Computed values

We ran PBEsol on HSE06 geometries on the Cl(O)–V(Al) center in α-alumina (charge -1, spin 1/2, about C1 symmetry, nucleus: Al with 6 O at 1.85 to 1.97 Å, 3.01 Å from the atom with the most spin) and found that its ²⁷Al quadrupolar coupling constant is 1.54 MHz and its Voronoi spin population of the atom is -0.001 electrons.